Computed values

bare Ge(100), with buckled dimers (p(2×2)), band of the rock of CH3 bonded to N (the 2nd highest in wavenumber of 3 such; 4 modes per cell) at the reacting site after the step Hf(NMe2)4 → Hf(NMe2)3* + NMe2*, 1.3 nm² cell / DFT-PBEsol (remark: not checked against measurements; another conformer than in r2SCAN+rVV10; the product may have lower forms) / absolute IR intensity A per cell (E-field perpendicular to the surface): 6.3 km/mol
amorphous InGaZnO4 with 6.9 OH per nm², band of the bend of OH bonded to Ga (the higher in wavenumber of 2 such; one mode per cell) at the reacting site before the step O-GaMe2* + H2O → O-GaMe(OH)* + CH4 (earlier: GaMe3 binds at O-H and loses Me as CH4), 1.2 nm² cell / DFT-PBEsol (remark: not checked against measurements; one small patch, and a learned potential made the glass; noisy force constants) / absolute IR intensity A per cell (E-field perpendicular to the surface): 17 km/mol
bare (110)-oriented Mo, band of the symmetric C-H stretch of CH3 bonded to Ga (one mode per cell) at the reacting site after the step GaMe3 → GaMe2* + Me*, 1.1 nm² per periodic cell / rev-vdW-DF2 (remark: not checked against measurements; the product may have lower forms) / absolute IR intensity A per cell (E-field perpendicular to the surface): 9.6 km/mol
α-cristobalite SiO2(101) with 4.9 single silanols per nm², band of the antisymmetric Ge-O stretch of OH bonded to Ge (one mode per cell) at the reacting site after the step Ge-O-H* + HfCl4 → Ge-O-HfCl3* + HCl (earlier: GeCl4 binds at O-H and loses Cl as HCl, then H2O replaces the grafted group's Cl with OH, releasing HCl (three times)), 1.6 nm² cell / rev-vdW-DF2 (remark: not checked against measurements; the product may have lower forms) / absolute IR intensity A per cell (E-field perpendicular to the surface): 24 km/mol
hydroxylated m-HfO2(001) with 7.6 bridging OH/nm², band of the Mo-O stretch of O bonded to Mo (one mode per cell) at the reacting site after the step O-H* + MoO2Cl2 → O-MoO2Cl* + HCl, 1.1 nm² per periodic cell / DFT-PBEsol (remark: not checked against measurements; the product may have lower forms; rough, from few k-points) / IR intensity per cell summed over both in-plane directions: 56 km/mol
bare Ir(111), band of the symmetric Ir-C stretch of CH bonded to two C and Ir (one mode per cell) at the reacting site before the step C5H5* + H* → CpH (earlier: CpH dissociates at a bond to H), 1.0 nm² cell / r2SCAN+rVV10 (remark: not checked against measurements) / absolute IR intensity A per cell (E-field perpendicular to the surface): 2.4 km/mol
(0001) surface of β-Si3N4 bearing 6.0 NH2 and 6.0 NH per square nanometer, band of the Si-N stretch of NH2 bonded to Si (mixed with the motion of the slab's own bonds; one mode per cell) at the reacting site before the step N-H* + SiCl4 → N-SiCl3* + HCl, 1.5 nm² per periodic cell / DFT-PBEsol (remark: not checked against measurements) / absolute IR intensity A per cell (E-field perpendicular to the surface): 13 km/mol
(10-10) face of AlN whose topmost Al atoms each carry one NH2 and whose topmost N atoms each carry one H, band of the bend of NH bonded to three Al (mixed with the Mo-O stretch of O bonded to Mo; the lower in wavenumber of 2 such; one mode per cell) at the reacting site after the step N-H* + MoO2Cl2 → N-MoO2Cl* + HCl, 0.9 nm² per periodic cell / DFT-PBEsol (remark: not checked against measurements; the product may have lower forms) / absolute IR intensity A per cell (E-field perpendicular to the surface): 24 km/mol
(0001)-oriented α-Al2O3 with a hydroxylated surface (15.3 bridging OH sites/nm²), band of the bend of OH bonded to two Al and Ti (mixed with the bend of OH bonded to two Al; the 4th highest in wavenumber of 4 such; one mode per cell) at the reacting site after the step O-SiMe3* + TiCl4 → O-TiCl3* + SiMe3Cl (earlier: SiMe3(NMe2) binds at O-H and loses NMe2 as HNMe2), 1.4 nm² per periodic cell / rev-vdW-DF2 (remark: not checked against measurements; the product may have lower forms) / absolute IR intensity A per cell (E-field perpendicular to the surface): 8.1 km/mol
otherwise H-covered Si(001)-2×1, band of the symmetric C-H stretch of CH3 bonded to Si (one mode per cell) at the reacting site after the step SiH3CH3(g) → SiH2CH3* + H* (at the two atoms of one dimer (bare Ge and bare Ge)), 2.4 nm² cell / r2SCAN+rVV10 (remark: not checked against measurements; the product may have lower forms) / absolute IR intensity A per cell (E-field perpendicular to the surface): 0.1 km/mol
clean 2×1-reconstructed Si0.5Ge0.5(001) surface, band of the rock of SiH2 bonded to C and Si (mixed with the motion of the slab's own bonds; Si-Si stretch of SiH2 bonded to C and Si; one mode per cell) at the reacting site after the step SiH3CH3(g) → SiH2CH3* + H* (at the two atoms of one dimer (bare Si and bare Si)), 2.5 nm² per periodic cell / DFT-PBEsol (remark: not checked against measurements; the product may have lower forms) / absolute IR intensity A per cell (E-field perpendicular to the surface): 0.1 km/mol
bare Ru(0001), band of the wag of CH2 bonded to N and Ru (mixed with the rock of CH3 bonded to N; one mode per cell) at the reacting site after the step NMe2* → MeN=CH2* + H* (earlier: NMe2 is adsorbed alone), 1.0 nm² cell / DFT-PBEsol (remark: not checked against measurements; the product may have lower forms) / absolute IR intensity A per cell (E-field perpendicular to the surface): 0.2 km/mol
adsorbate-free Cu2O(111), band of the Hf-Cl stretch of Cl bonded to Hf (mixed with the Cu-O stretch of O bonded to three Cu and Hf; one mode per cell) at the reacting site after the step HfCl4 → HfCl3* + Cl*, 1.2 nm² per periodic cell / rev-vdW-DF2 (remark: not checked against measurements; another termination may be more stable; the product may have lower forms; less sure, as it couples to atoms that were held) / absolute IR intensity A per cell (E-field perpendicular to the surface): 25 km/mol
bare Al(111), band of the rock of CH3 bonded to Al (2 modes per cell) at the reacting site after the step SiMe3* → SiMe2* + Me* (earlier: SiMe3(NMe2) dissociates at its bond to NMe2), 1.1 nm² cell / rev-vdW-DF2 (remark: not checked against measurements; the product may have lower forms) / absolute IR intensity A per cell (E-field perpendicular to the surface): 9.0 km/mol
clean 2×1-reconstructed Si0.25Ge0.75(001) surface, band of the Si-Si stretch of SiH3 bonded to Si (mixed with the motion of the slab's own bonds; one mode per cell) at the reacting site after the step Si2H6(g) → Si2H5* + H* (at the two atoms of one dimer (bare Si and bare Si)), 2.5 nm² per periodic cell / rev-vdW-DF2 (remark: not checked against measurements; the product may have lower forms) / absolute IR intensity A per cell (E-field perpendicular to the surface): 0.0 km/mol
hydroxylated hexagonal La2O3(0001), with 10.0 OH per nm², band of the O-H stretch of weakly hydrogen-bonded OH bonded to Hf and two La (one mode per cell) at the reacting site after the step O-H* + HfCl4 → O-HfCl3* + HCl, 1.2 nm² cell / r2SCAN+rVV10 (remark: not checked against measurements; one of several forms of this termination; the product may have lower forms) / absolute IR intensity A per cell (E-field perpendicular to the surface): 6.2 km/mol